First-principles data

We ran r²SCAN on a free-standing 0.65 nm diameter [100] nanowire of Ir (Fm-3m) (9 atoms per repeat, 300 K, current along the wire) (remark: not checked against measurements; magnetic here, unlike the bulk, perhaps spuriously; functionals differ widely on its moments; its moments gain little, and may vanish with more k-points; a lower magnetic state may have been missed) and found that its G_ball is 3.48 G₀, its area-specific ballistic conductance G_bal/A is 0.808 ×10¹⁵ S/m², its ballistic conductance per area normalized to the bulk value is 0.399, its conductivity relative to bulk at the same constant relaxation time is 0.200 and its percentage of ballistic conductance carried by majority-spin electrons is 44 %.

We ran r²SCAN on a free-standing [111] NW (diameter 1.18 nm) of Mo (molybdenum) (Im-3m) (19 atoms per repeat, 300 K, current along the wire) (remark: not checked against measurements) and found that its G_ball is 18.1 G₀, its area-specific ballistic conductance G_bal/A is 1.29 ×10¹⁵ S/m², its ballistic conductance per area normalized to the bulk value is 1.07 and its conductivity relative to bulk at the same constant relaxation time is 0.740.

When a free-standing [110] NW (diameter 1.26 nm) of Pt (platinum) (Fm-3m) (23 atoms per repeat, 300 K, current along the wire) is calculated with GGA-PBEsol (remark: not checked against measurements), the ballistic Landauer conductance at μ − EF = -0.2 eV is 21.0 G₀, the ballistic Landauer conductance at μ − EF = -0.1 eV is 23.5 G₀, the ballistic Landauer conductance at μ − EF = +0.1 eV is 21.7 G₀ and the ballistic Landauer conductance at μ − EF = +0.2 eV is 21.8 G₀.

When a free-standing [100] NW (diameter 1.35 nm) of Cu (copper) (Fm-3m) (45 atoms per repeat, 300 K, current along the wire) is calculated with r²SCAN (remark: not checked against measurements), the ballistic Landauer conductance at μ − EF = -0.2 eV is 17.6 G₀, the ballistic Landauer conductance at μ − EF = -0.1 eV is 17.8 G₀, the ballistic Landauer conductance at μ − EF = +0.1 eV is 18.5 G₀ and the ballistic Landauer conductance at μ − EF = +0.2 eV is 14.4 G₀.